Calculations on randomly placed Ti atoms on Mo sites in Mo (Im-3m) (12.0 per 100 lattice sites) with PBEsol yield a typical dNN(Ti–Ti) of 2.91 Å, a typical dNN(Ti→Mo) of 2.69 Å and a typical dNN(Mo–Mo) of 2.68 Å.